DFT results

Formula	Symmetry	System	Theory	Remark	Result
InCuAl2O4	No. 187	keeping the InCuGa2O4 lattice	r²SCAN	-	lowest zone-center optical phonon frequency (negative if imaginary) 63.85 cm⁻¹
Zr2Pt2SSe7	No. 156	-	MACE-MPA-0 (machine-learned potential)	doubtful: it includes the strain energy of another functional's geometry	ΔEf -0.86 eV atom⁻¹
manganese gallium nitride	No. 123	biaxial ε∥ = -3%, (001) plane	GGA-PBEsol	not the ground state	cell parameter a 3.633 angstrom; unit-cell edge length c 3.786 angstrom; mass per unit volume 8.260 g/cm3; average nearest-neighbor distance 1.982 angstrom; min. Ga–1NN distance 2.569 angstrom; d_max from Ga to its first coordination shell 2.624 angstrom
TaSi2C3	No. 156	-	r²SCAN	-	DOS within ~0.4 eV of EF 0.179 states/eV per atom
Co2NiSi6	No. 139	under uniaxial strain of -1% in the [110] direction	GFN1-xTB (tight binding)	-	volume 14.0 A^3/atom
PtGeSTe	R3m	-	revTPSS	-	ΔEf -0.03 eV atom⁻¹
CrTe2	Pa-3	-	rSCAN	-	DOS within ~0.4 eV of EF 0.582 states/eV per atom; maximum spin magnetic moment on a single atom 3.140 μ_B
YInSi2O7	No. 5	under uniaxial strain of -3% in the [001] direction	PET-OMat-S (machine-learned potential)	-	total energy per atom referenced to zero strain 4.322 meV/atom; stress along the uniaxial loading direction (positive for tension) -3.514 GPa